| Crystal | Symmetry | System | Functional | Result | measured |
|---|---|---|---|---|---|
| InTe | P63/mmc | temperature: 300, bands: hse06, carriers: electrons, doping: 19 | AMSET without the carriers' screening of phonons (r²SCAN's bands fitted to HSE06's, with spin-orbit coupling) | mobility of electrons at 300 K by AMSET 223 cm²/(V s); mobility of electrons at 300 K by AMSET along the second-best axis 203 cm²/(V s); share of polar phonons in the pure crystal's scattering of electrons at 300 K 96 %; rate at which polar phonons scatter electrons in the pure crystal at 300 K 27.5 per ps; mobility with 10¹⁹ electrons per cm³ at 300 K by AMSET 136 cm²/(V s); conductivity with 10¹⁹ electrons per cm³ at 300 K by AMSET 218 S/cm | - |
| Ge₄Se₃S | P1̄ | - | AMSET without the carriers' screening of phonons (r²SCAN's bands fitted to HSE06's, with spin-orbit coupling) | mobility of electrons at 300 K by AMSET 190 cm²/(V s); peak power factor with electrons at 300 K by AMSET 40.4 μW/(cm K²); Seebeck coefficient with 10¹⁹ electrons per cm³ at 300 K by AMSET -312 μV/K; peak figure of merit with electrons at 300 K for an assumed lattice 0.71; mobility of electrons at 300 K by AMSET along the second-best axis 115 cm²/(V s); rate at which polar phonons scatter electrons in the pure crystal at 300 K 25.5 per ps | - |
| Na₃LaO₃ | Pm3̄m | temperature: 300, carriers: electrons, doping: 19 | AMSET in r²SCAN with spin-orbit coupling | mobility of electrons at 300 K by AMSET 61 cm²/(V s); Seebeck coefficient with 10¹⁹ electrons per cm³ at 300 K by AMSET -157 μV/K; peak power factor with electrons at 300 K by AMSET 3.2 μW/(cm K²) | - |
| Zn2GeS4 | I-4 | temperature: 300, bands: hse06, carriers: electrons, doping: 19 | AMSET without the carriers' screening of phonons (r²SCAN's bands fitted to HSE06's, with spin-orbit coupling) | mobility of electrons at 300 K by AMSET 169 cm²/(V s); mobility of electrons at 300 K by AMSET along the second-best axis 173 cm²/(V s); share of polar phonons in the pure crystal's scattering of electrons at 300 K 96 %; rate at which polar phonons scatter electrons in the pure crystal at 300 K 36.8 per ps; mobility with 10¹⁹ electrons per cm³ at 300 K by AMSET 80 cm²/(V s); conductivity with 10¹⁹ electrons per cm³ at 300 K by AMSET 128 S/cm | - |
| Rb₂MgTe₂ | Ibam | - | AMSET without the carriers' screening of phonons (r²SCAN's bands fitted to HSE06's, with spin-orbit coupling) | mobility of electrons at 300 K by AMSET 44 cm²/(V s); peak power factor with electrons at 300 K by AMSET 1.2 μW/(cm K²); Seebeck coefficient with 10¹⁹ electrons per cm³ at 300 K by AMSET -146 μV/K; peak figure of merit with electrons at 300 K for an assumed lattice 0.04; mobility of electrons at 300 K by AMSET along the second-best axis 44 cm²/(V s); rate at which polar phonons scatter electrons in the pure crystal at 300 K 157.9 per ps | - |
| Cu2CdO4 | I41/a | - | AMSET without the carriers' screening of phonons (r²SCAN's bands fitted to HSE06's, with spin-orbit coupling) | mobility of electrons at 300 K by AMSET 27 cm²/(V s); peak power factor with electrons at 300 K by AMSET 8.7 μW/(cm K²); Seebeck coefficient with 10¹⁹ electrons per cm³ at 300 K by AMSET -363 μV/K; peak figure of merit with electrons at 300 K for an assumed lattice 0.21; mobility of electrons at 300 K by AMSET along the second-best axis 36 cm²/(V s); rate at which polar phonons scatter electrons in the pure crystal at 300 K 41.6 per ps | - |
| MgAl₂Te₄ | I4̄ | temperature: 300, carriers: electrons, doping: 19 | AMSET, without screening, in r²SCAN with spin-orbit coupling | mobility of electrons at 300 K by AMSET 80 cm²/(V s); Seebeck coefficient with 10¹⁹ electrons per cm³ at 300 K by AMSET -317 μV/K; peak power factor with electrons at 300 K by AMSET 13.2 μW/(cm K²) | - |
| Ba₂Sc₂O₅ | Ima2 | temperature: 300, carriers: electrons, doping: 19 | AMSET in r²SCAN with spin-orbit coupling | mobility of electrons at 300 K by AMSET 25 cm²/(V s); Seebeck coefficient with 10¹⁹ electrons per cm³ at 300 K by AMSET -212 μV/K; peak power factor with electrons at 300 K by AMSET 3.5 μW/(cm K²) | - |
| Zn₂TeSe | P4̄m2 | temperature: 300, bands: hse06, carriers: electrons, doping: 19 | AMSET (r²SCAN's bands fitted to HSE06's, with spin-orbit coupling) | mobility of electrons at 300 K by AMSET 481 cm²/(V s); mobility of electrons at 300 K by AMSET along the second-best axis 471 cm²/(V s); share of polar phonons in the pure crystal's scattering of electrons at 300 K 98 %; rate at which polar phonons scatter electrons in the pure crystal at 300 K 24.4 per ps; mobility with 10¹⁹ electrons per cm³ at 300 K by AMSET 399 cm²/(V s); conductivity with 10¹⁹ electrons per cm³ at 300 K by AMSET 639 S/cm | - |
| chalcopyrite ZnSiAs₂ | I4̄2d | temperature: 300, carriers: electrons, doping: 19 | AMSET, without screening, in r²SCAN with spin-orbit coupling | mobility of electrons at 300 K by AMSET 496 cm²/(V s); Seebeck coefficient with 10¹⁹ electrons per cm³ at 300 K by AMSET -294 μV/K; peak power factor with electrons at 300 K by AMSET 38.0 μW/(cm K²) | electron mobility 40 cm²/(V s) (1e+09 carriers per cm³, 298 K, n-type, non-stoichiometric) |
| Ag3CuIn4Te8 | P-4 | - | AMSET without the carriers' screening of phonons (r²SCAN's bands fitted to HSE06's, with spin-orbit coupling) | mobility of electrons at 300 K by AMSET 1564 cm²/(V s); peak power factor with electrons at 300 K by AMSET 5.7 μW/(cm K²); Seebeck coefficient with 10¹⁹ electrons per cm³ at 300 K by AMSET -67 μV/K; peak figure of merit with electrons at 300 K for an assumed lattice 0.15; mobility of electrons at 300 K by AMSET along the second-best axis 1585 cm²/(V s); rate at which polar phonons scatter electrons in the pure crystal at 300 K 12.1 per ps | - |
| Cd4TeSe3 | P-43m | temperature: 300, carriers: electrons, doping: 18 | AMSET in r²SCAN with spin-orbit coupling | mobility of electrons at 300 K by AMSET 581 cm²/(V s); Seebeck coefficient with 10¹⁸ electrons per cm³ at 300 K by AMSET -196 μV/K; peak power factor with electrons at 300 K by AMSET 5.3 μW/(cm K²) | - |